formula, symmetry, case, theory, remark, result
orthorhombic SiH3Br (bromosilane), "Cmc21, No. 36", -, r²SCAN-L, -, hole mass (harmonic mean over directions) 1.753 m_e
orthorhombic CS2 (carbon disulfide), "Pbcn, No. 60", pressure: 0.5 GPa, EV93, -, hole mass (harmonic mean over directions) 1.358 m_e
Cd5OTe4, I-4m2, at 1 GPa, AK13, -, hole mass (harmonic mean over directions) 1.119 m_e
tetragonal Ca4SbSe2Cl, "I4/mmm, No. 139", -, SCAN+rVV10, doubtful, hole mass (harmonic mean over directions) 0.462 m_e
orthorhombic InS (indium monosulfide), "Pnnm, No. 58", +0.5% uniaxial deformation along [001], GLLB-SC, -, hole mass (harmonic mean over directions) 0.822 m_e
NaCd2AlTe4, I-42m, -, PBEsol, -, hole mass (harmonic mean over directions) 0.288 m_e; shear modulus (Hill average) 9.64 GPa; Young's modulus (Hill average) 26.39 GPa; elastic constant C11 47.02 GPa; elastic constant C12 29.75 GPa
cubic Ba2ScAuO6, "Fm-3m, No. 225", -, r²SCAN, doubtful, hole mass (harmonic mean over directions) 3.021 m_e
tetragonal CH4P2O, "P-421m, No. 113", pressure: 3 GPa, rVV10, -, hole mass (harmonic mean over directions) 1.026 m_e